Computed values

At the RPBE on r2SCAN geometries level, vacancy-mediated migration of Na in Mo3Al [Pm-3n] (on Mo's site, paired with a vacancy of Mo) (remark: the same calculation in r2SCAN missed its lab check; an upper bound) shows an activation energy of diffusion at a fixed vacancy concentration of 2.31 eV. According to DFT (r2SCAN), a S interstitial in TiAlN2 [I41/amd] (S takes a site of N and pushes that atom out, under 1 bar of S2, if no compound forms) (remark: not checked against measurements; the small cell strains the interstitial, raising its energy) has a log10 of the sulfur solubility (atoms per host atom) at 100 °C of -81.6, a log10 of the sulfur solubility (atoms per host atom) at 400 °C of -47.5 and a log10 of the sulfur solubility (atoms per host atom) at 800 °C of -31.7. At the r2SCAN+rVV10 level, polar orthorhombic (Pca21) HfO2 with N on 3.12% of the anion sites and compensating vacancies on 1.56% of the O sites ((111) film at +2% biaxial strain, Hf32O61N2 cell, lowest unconstrained path found for polarization reversal in 32 formula units) (remark: not checked against measurements) shows a switching barrier E_b of 37.1 meV per formula unit. According to hybrid DFT (HSE06), a complex of Y incorporated on the Hf sublattice and Sc incorporated on the Hf sublattice in HfZrO4 [Pc] (polar orthorhombic phase, Hf and Zr in alternate (001) planes, charge -1, spin 1/2, about C1 symmetry) (remark: this charge is never the stable one) has a combined contribution of all hafnium atoms to the net spin magnetisation of -0.01 electrons, a combined contribution of all oxygen atoms to the net spin magnetisation of 1.03 electrons, a combined contribution of all scandium atoms to the net spin magnetisation of -0.02 electrons, a combined contribution of all yttrium atoms to the net spin magnetisation of 0.01 electrons and a combined contribution of all zirconium atoms to the net spin magnetisation of -0.02 electrons. According to DFT (r2SCAN), a complex of an O-site vacancy and F incorporated on the O sublattice in HfSiO4 [I41/amd] (charge +3) (remark: such values missed their lab check) has an O 1s binding energy shift from the defect-free crystal in the initial-state approximation, for one atom 3.3 Å from the defect centre (lower value of 2 site types at this distance) of 0.91 eV, an initial-state chemical shift of the oxygen 1s binding energy, referenced to the perfect lattice, for the atom with the higher value of 2 distinct kinds lying 3.3 Å from the centre of the defect of 1.07 eV, a ΔE_B(O 1s) w.r.t. perfect bulk (initial-state approx., 1 atom, 3.5 Å from defect center) of 0.92 eV, a Si 2p ΔBE (initial state, defective minus perfect crystal, 2-atom average at 3.6 Å from the defect center) of 1.38 eV, a ΔE_B(O 1s) w.r.t. perfect bulk (initial-state approx., 1 atom, 3.9 Å from defect center) of 1.06 eV and a ΔE_B(O 1s) w.r.t. perfect bulk (initial-state approx., 1 atom, 4.0 Å from defect center) of 0.59 eV. At the DFT (r2SCAN) level, an Pt atom dissolved interstitially in amorphous Ta39Al14N47 (relaxed from the largest voids, mean over sites) (remark: not checked against measurements; a learned potential made the glass; an estimate, as the glass settled further at some sites) shows an E_sol vs. bulk Pt of -0.24 eV. At the PBE0-D3(BJ) on r2SCAN+rVV10 geometries level, one Kr atom in a-SiCN:H (21 at.% H, Si46N32C26H28) (at one cell's bottleneck, in a ring of 10 Si, 7 C and 3 N atoms, centred 1.73 Å from the nearest atom of the undisturbed glass, closest contact Kr to H 2.34 Å) (remark: not checked against measurements; the glass is a bond-switching model; counted from a lower form of the glass) shows a migration barrier from the lowest-energy site to the highest saddle point on the most favorable path through the glass of 1.32 eV. At the optB88-vdW//rev-vdW-DF2 level, CH3 adsorbed on Ru(0001) precovered with 2.0 CH2CHCHCH2 per nm² (1.02 nm² cell) (remark: the same calculation in rev-vdW-DF2 missed its lab check on clean surfaces) shows an adsorbate binding energy (negative = attractive) of -2.15 eV and a change in adsorption energy relative to the clean surface (positive = weaker binding) of 0.19 eV. At the non-spin-polarized r2SCAN+rVV10//rev-vdW-DF2 level, the reaction N2* → 2 N* on η2-CuAl(001) (remark: the same calculation in rev-vdW-DF2 missed its lab check; these minima needn't be the lowest) shows an E_a,fwd (from the adjacent pre-TS minimum) of 1.075 eV and a barrier of the reverse reaction from the nearest minimum on the product side of the transition state of 2.247 eV. At the rev-vdW-DF2 level, SiH3CH3 adsorbed on Ru/Si-terminated CsCl-type RuSi(110) precovered with 6.2 CO per nm² (0.97 nm² cell) (remark: it may split as it lands) shows a shortest interfacial Si–Ru bond, adsorbate Si to surface Ru of 2.51 Å, a minimum Si(ads)-Si(surf) bond distance of 2.92 Å, a shortest interfacial H–Ru bond, adsorbate H to surface Ru of 1.70 Å, a r(C–H) within the adsorbate of 1.10 Å, a r(C–Si) within the adsorbate of 1.88 Å and a maximum Si-H bond length within the adsorbate of 1.74 Å. According to RPBE//rev-vdW-DF2, the reaction Hf(CH3)2Cp2* + H* → Hf(CH3)Cp2* + CH4* on Si-terminated HfSi(210) (axes b < c < a) (remark: this method puts whole depositions too far uphill) has a reaction energy at infinite separation of the adsorbed species of -0.17 eV. At the RPBE//rev-vdW-DF2 level, Ta(CO)2* → Ta(CO)* + CO* on the N-terminated ε-TaN(10-11) surface (remark: the top lies below the separated reactants or products) shows an activation barrier relative to the adsorbed reactant of 0.55 eV. According to CCSD(T)//ωB97X-D3(BJ), the gas-phase dissociative ionization e⁻ + GaCl3(SMe2) → GaCl2(SMe2) + Cl⁺ + 2 e⁻ (remark: not checked against measurements) has an E_th (thermochemical, 0 K) of 17.34 eV. According to rev-vdW-DF2, the band of the antisymmetric N-H stretch of NH2 bonded to Hf (3 modes per cell) at the reacting site after the step N-HfCl(NH2)2* + NH3 → N-Hf(NH2)3* + HCl (earlier: HfCl4 binds at N-H and loses Cl as HCl, then NH3 replaces the grafted group's Cl with NH2, releasing HCl (twice)) on (0001)-oriented β-Si3N4 with 6.0 NH2 and 6.0 NH surface species per nm² (1.5 nm² cell) (remark: such values missed their lab check in r2SCAN+rVV10; the product may have lower forms) has an intensity-weighted centroid of the harmonic frequencies of 3460 cm^-1. At the DFT (r2SCAN) level, P on the Ir site at the coincidence interface between IrAl(110) and Ta-terminated TaN(0001) in the WC structure (substituting on the most compressed Ir site, one solute atom per 1.14 nm², matched at 9:16 surface cells, rotated by 5.9°, TaN strained by -0.4% and -4.2%) (remark: not checked against measurements; an idealized interface, with no sites tried inside the TaN) shows an E_seg relative to a substitutional site in bulk IrAl (negative if bound) of 0.09 eV. At the DFT (r2SCAN) level, C on Al's site in wurtzite AlN [P63mc] (net spin 0 μB at charge -1 and 1 μB at charge -2, in a metastable form at charge -1) (remark: it has rearranged away from the named sites; one charge is never the lowest (negative U)) shows a mass-weighted displacement ΔQ between charge states -1 and -2 of 4.64 amu^½ Å and a largest single-atom relaxation between charge states -1 and -2 of 0.90 Å.